Simulation summary

B2GP-PLYP-D3(BJ)//ωB97X-D3(BJ) run on gaseous SnMe3(SiH3), name: trimethyl(silyl)tin (remark: not checked against measurements) finished: VIE = 9.13 eV, ionization energy (adiabatic) = 8.26 eV
DFT-r2SCAN run on a-InGaZnO (In:Ga:Zn = 1:1:4), Zn atom (bonded to 4 O at 1.92 to 2.03 Å), no defects, quench #4 (remark: such values missed their lab check; a learned potential made the glass) finished: QCC C_Q for Zn-67 = 21.0 MHz, electric-field-gradient (EFG) asymmetry η = 0.65
HSE06-D3(BJ)//r2SCAN+rVV10 with a ωB97M-V cluster correction run on Si(111), with one H on each top Si atom, etch step (*Si)GeCl3 + H2O(g) → *SiH + GeCl3(OH)(g) (H2O breaking the last Ge-Si back bond), 1.15 nm² cell (remark: not checked against measurements) finished: adsorption energy E_ads before reaction (negative = exothermic) = -0.23 eV, relative energy of the separated products (separated reactants = 0) = 0.64 eV, energy of the adsorbed products relative to the separated reactants = 0.25 eV, desorption energy of the gas-phase product = 0.39 eV
DFT-PBEsol run on oxygen vacancy in Ru(0001)/a-HfO₂/Ru(0001) stack, distance to the outermost electrode plane 3.3 Å, interface 2, in am-HfO₂, coordination 3 Hf, sheet density 10.5×10¹³ cm⁻² (remark: one site in one model) finished: Bader charge transfer from defect to electrode, in electrons gained by the electrode = 0.85
ωB97M-V//ωB97X-D3(BJ) run on gaseous SiF(OH), name: fluoro(hydroxo)silicon finished: ΔE_relax (cation, neutral geometry → cation geometry) = -0.61 eV
B3LYP-D4/C-PCM with no outer waters run on aqueous [WO2F(OH)2(H2O)]⁻, distorted octahedral, singlet finished: bond length d(W-F) = 2.038 Å, shortest bond length from W to oxo = 1.745 Å, longest bond length from W to oxo = 1.750 Å, bond distance between tungsten and the hydroxyl oxygen = 1.963 Å, W–OH2 bond length = 2.478 Å
rev-vdW-DF2//r2SCAN+rVV10 run on amorphous AlOF, reaction AlCl2* + F* → Al vacancy + AlFCl2(g) at a top Al atom (originally bonded to 4 F and 2 O), in a rebuilt form of the surface, 1.39 nm² cell (remark: not checked against measurements; a state may be metastable; one site of one small amorphous model) finished: etch product desorption energy = 4.44 eV
r2SCAN on rescaled PBEsol geometries run on cobalt metal (Co) (space group P6₃/mmc), brittle cleavage along a (0001) sheet of Sn solutes occupying Co lattice sites, Sn areal density 4.78 nm⁻², i.e. 1 per 4 in-plane primitive cells, uncharged cell, interlayer spacing 1.98 Å at the cut (remark: the same calculation in PBEsol missed its lab check) finished: relaxed ΔW_sep per Sn atom (bulk-to-surface E_seg, negative if embrittling) = -2.36 eV, relative change in relaxed work of separation with respect to the pure crystal = -40.9 %
rev-vdW-DF2 run on hydroxylated α-cristobalite SiO₂(101) (single silanols, 4.9 OH/nm²), band of the O-H stretch of OH bonded to Ru and Si (one mode per cell) at the reacting site after the step O-H* + Ru(EtCp)(dmpd) → O-Ru(EtCp)* + Hdmpd (dmpd = 2,4-dimethylpentadienyl), 1.6 nm² supercell (remark: the product may have lower forms) finished: mean bond length ⟨r⟩ of the stretching bonds = 0.973 Å
rev-vdW-DF2 run on reaction C2* → 2 C* on Si-terminated IrSi(011) (axes b < a < c) (remark: not checked against measurements) finished: energy of reaction with all species adsorbed separately = 1.44 eV
B2GP-PLYP-D3(BJ)//ωB97X-D3(BJ) run on gas-phase dissociative electron attachment e⁻ + VMe3 → VMe2 + CH3⁻ (remark: not checked against measurements) finished: thermodynamic threshold energy at 0 K = 2.27 eV
DFT-r2SCAN run on titanium monoarsenide (TiAs) (space group P6₃/mmc), after r2SCAN structural relaxation finished: ρλ along the a axis at constant λ = 20.9 ×10⁻¹⁶ Ω m², ρ₀λ product along c (constant mean free path approximation) = 32.4 ×10⁻¹⁶ Ω m², constant-mean-free-path ρλ (harmonic mean over the three principal axes) = 23.7 ×10⁻¹⁶ Ω m²
r2SCAN-D4//ωB97X-D3(BJ) run on gas-phase negative ion formation via e⁻ + MoOF₃ → MoOF₂⁻ + F (remark: not checked against measurements) finished: thermodynamic threshold energy at 0 K = 3.33 eV
DFT-HSE06 run on Ga₂O₃ with an amorphous structure, O vacancy (charge +1; the missing O was bonded to 3 Ga; nearest metals Ga at 1.6 Å, Ga at 2.8 Å, Ga at 2.9 Å, Ga at 3.2 Å and Ga at 3.3 Å) (remark: not checked against measurements; a learned potential made the glass) finished: energy relative to the average of the states with one more and one fewer electron (positive means this form is never stable) = 0.58 eV
r2SCAN-D4//ωB97X-D3(BJ) run on gas-phase dissociation AlH(NHMe) → AlH + NHMe (remark: not checked against measurements) finished: bond cleavage energy at 0 K = 2.90 eV
transition-state theory on rev-vdW-DF2//r2SCAN+rVV10 run on amorphous Al₂O₃ surface with an OH density of 7.2 nm⁻², reaction O-H* + Ru(tmm)(CO)3 → O-Ru(CO)3(tmm·H)* (Ru(tmm)(CO)3 = tricarbonyl(trimethylenemethane)ruthenium) at a full inhibitor layer of ethanol (bound by EtOH + OH* → C2H5O* + H2O; 5.4 per nm²), less one molecule per cell,, surface cell area 1.11 nm², p = 10 Pa (remark: not checked against measurements; one patch of a glass that a learned potential made; the product can fall back, so it assumes a further step that takes 1 s; the slab has a lower form; with estimated vibrations) finished: lg(r_net / s⁻¹) per site, competing pathways excluded, T = 150 °C = -34.8, lg(r_net / s⁻¹) per site, competing pathways excluded, T = 250 °C = -30.8, lg(r_net / s⁻¹) per site, competing pathways excluded, T = 350 °C = -28.1
PBE0-D3(BJ)//ωB97X-D3(BJ) run on the gas-phase dissociative ionization e⁻ + AlMe(NEtMe) → Al(NEtMe) + CH3⁺ + 2 e⁻ (remark: not checked against measurements) finished: thermodynamic threshold energy at 0 K = 11.72 eV
HSE06 (relaxed in HSE06) run on oxygen vacancy in amorphous In–Ga–Zn–O (In:Ga:Zn = 1:4:1), mean over sites, Fermi level at the conduction band minimum, against ½O₂ (remark: a learned potential made the glass; not checked against measurements) finished: formation energy at charge +2 = 4.13 eV
ωB97M-V//ωB97X-D3(BJ) run on the gas-phase dissociation HfCp2(OH)⁻ → HfCp2⁻ + OH (remark: not checked against measurements; more diffuse functions might bind the anion more; the ion is at best metastable) finished: dissociation energy (T = 0 K) = 5.42 eV
DFT (LDA) run on w-AlN:Dy with Dy at 33.3% of cation sites, zero pressure, single Al₃₂Dy₁₆N₄₈ SQS realization, uniform (no nucleation or domain walls) switching through the layered hexagonal structure (remark: the same calculation in r2SCAN+rVV10 missed its lab check; real films switch at far lower fields) finished: homogeneous-switching coercive field from the path's steepest slope, forward = 21.3 MV/cm, backward intrinsic coercive field (maximum-slope estimate from the switching path) = 22.7 MV/cm
rev-vdW-DF2 run on the reaction CCHCCHC* → CCHC* + CHC* on Ru(0001) (remark: this method missed its lab check) finished: reaction barrier measured from the adsorbed reactant = 1.18 eV
DFT-HSE06 run on 4H-SiC (space group P63mc), B on C's site next to interstitial F, in its lowest form at each charge (remark: it may have changed its form; a charge isn't stable at this strain; not checked against measurements) finished: defect level E(+2/+1) − Ev, (001) biaxial strain of -2% = -0.069 eV
r2SCAN+rVV10 run on Ce-doped monoclinic HfO₂ (P21/c) with 6.25% of cation sites substituted, on a (111) polar-phase template at +1% epitaxial strain, in its own energetically favored orientation, one Hf₃₀Ce₂O₆₄ quasirandom configuration (remark: the monoclinic phase is strongly distorted) finished: volume per cation = 35.73 Å3, mean biaxial stress (tension positive) = 4.4 GPa
DFT-r2SCAN run on InGaZnO₄ with an amorphous structure, Ga atom (bonded to 5 O; 3.60 Å from the defect) at an O vacancy (charge 0; the missing O was bonded to 1 In, 1 Ga and 2 Zn; nearest metals Ga at 1.5 Å, Zn at 1.7 Å, In at 2.3 Å, Zn at 2.6 Å and Zn at 3.3 Å) (remark: not checked against measurements; a learned potential made the glass; with the core hole its sign may differ) finished: ΔEB(Ga 1s, initial state) with respect to the pristine-film Ga average = -0.19 eV, initial-state ΔBE(Ga 1s) vs. the same atom without the defect = 0.07 eV